Calculated properties

ordered Hg0.4Zn0.6Te (11-20) in R3m, film 6.6 angstroms in thickness
functional: HSE06
IP: 5.6 eV

Mo3S2Se4, neutral missing molybdenum atom (next to 1 S and 5 Se) in a sheet, supercell of 27 atoms
functional: HISS
remark: doubtful
IP: 5.7 eV